Computed values

[DFT-PBEsol] SnSi₇ [Cmm2], neutral V_Si center (site 3 of 5), 24-atom cell: mean outward shift of the defect site's first shell of neighbours = -0.182 Å, largest shift of a host atom = 0.226 Å
[PBEsol+D3] AlB₃N₂P₂ [Cm], two-dimensional crystal, 1 layer (remark: doubtful: it includes the strain energy of another functional's geometry): formation energy = -0.4 eV/atom